Compound & Space group & Functional & Energy of formation [eV/atom] \\
\hline
NbCo3Rh4 & P4/mmm & r²SCAN & -0.2 \\